La on Ti's site in a stack of monoclinic HfO2(010) between TiN(001) electrodes with 3.7 more O per nm², in the electrode's outer plane at interface 1, at a site bonded to 5 N + 1 O, 9.4×10¹³ per cm² by DFT (r2SCAN) (remark: one site in one model) -> length of the La atom's shortest bond, to O 2.21 Å, Bader charge of the La atom 1.90 e
La_Ti in a stack of (010)-oriented m-ZrO2 between (001)-oriented TiN electrodes with an O excess of 5.5 nm⁻², site in the electrode's interface layer (interface 1), CN(N) = 5, CN(O) = 1, 9.2×10¹³ cm⁻² by DFT (r2SCAN) (remark: one site in one model) -> length of the La atom's shortest bond, to O 2.19 Å, Bader charge of the La atom 1.94 e